PBE0-D3(BJ)//ωB97X-D3(BJ) predicts that the gas-phase dissociative electron attachment e⁻ + SiF2(OMe) → SiF2⁻ + OCH3 (remark: not checked against measurements) has a thermochemical threshold at 0 K of 2.38 eV.
B2GP-PLYP-D3(BJ)//ωB97X-D3(BJ) gives the gas-phase electron-impact dissociative ionization SnCl2(AsH3) + e⁻ → AsH3⁺ + SnCl2 + 2e⁻ (remark: not checked against measurements) a thermochemical threshold at 0 K of 10.07 eV.
r2SCAN-D4//ωB97X-D3(BJ) predicts that the gas-phase ion-pair formation e⁻ + SbH2Et → SbHEt⁺ + H⁻ + e⁻ (remark: not checked against measurements) has a thermochemical threshold at 0 K of 9.83 eV.
r2SCAN-D4//ωB97X-D3(BJ) predicts that the gas-phase dipolar dissociation e⁻ + Pt(CO)2(NH3) → Pt(CO)2⁻ + NH3⁺ + e⁻ (remark: not checked against measurements) has a thermochemical threshold at 0 K of 9.33 eV.
r2SCAN-D4//ωB97X-D3(BJ) predicts that the gas-phase dissociative electron attachment e⁻ + HfCl3(acac) → HfCl2(acac) + Cl⁻ (acac: acetylacetonato) (remark: not checked against measurements) has a thermochemical threshold at 0 K of 0.64 eV.
CCSD(T)//ωB97X-D3(BJ) predicts that the gas-phase dissociative electron attachment e⁻ + C6H5F → Ph⁻ + F (parent molecule: fluorobenzene) (remark: not checked against measurements) has a thermochemical threshold at 0 K of 4.29 eV.
B2GP-PLYP-D3(BJ)//ωB97X-D3(BJ) predicts that the gas-phase dissociative ionization e⁻ + SnH2(py) → SnH2⁺ (as loosely held pieces) + pyridine + 2 e⁻ (py: pyridine) (remark: not checked against measurements) has a thermochemical threshold at 0 K of 8.61 eV.
B2GP-PLYP-D3(BJ)//ωB97X-D3(BJ) gives the gas-phase dissociative electron attachment e⁻ + CF3CH=CF2 → CF2=CH⁻ + CF3 (parent molecule: 1,1,3,3,3-pentafluoropropene) (remark: not checked against measurements) a thermochemical threshold at 0 K of 2.82 eV.